Calculated properties

* scandium indium nitride Sc2InN3 (space group P-3m1), +1% uniaxial strain parallel to [0001]: r2SCAN meta-GGA calculated minimum vertical band gap 2.430 eV
* AgInSSe (space group I212121): HSE06 hybrid DFT calculated minimum vertical band gap 1.217 eV